{"compound": "Pb3Bi(PO4)3", "space_group": "Cc", "method": "DFT (PBE)", "formation energy [eV/atom]": -1.90}